With transition-state theory on ωB97M-V//r2SCAN+rVV10, we obtain for MoOF4 adsorbed on native oxide of tungsten, modeled as amorphous WO$_{3}$ with 4.1 OH per nm² (cell footprint 1.46 nm²) (remark: not checked against measurements; one patch of a glass that a learned potential made) a Arrhenius activation energy of molecular desorption (250 °C) of 0.91 eV, a log10 of the rate constant of molecular desorption in s⁻¹ (150 °C) of 6.2, a log10 of the rate constant of molecular desorption in s⁻¹ (250 °C) of 8.3, a log10 of the rate constant of molecular desorption in s⁻¹ (350 °C) of 9.7 and a log10 of the rate constant of molecular desorption in s⁻¹ (450 °C) of 10.7. Calculations on the gas-phase reaction Hf(NMe2)4(NH3) → Hf(NMe2)4 + NH3 with a collision-limit estimate on ωB97M-V//PBE0-D3(BJ) (remark: not checked against measurements) yield a log10 of an upper bound on the high-pressure rate constant in s⁻¹ (200 °C) of 12.8.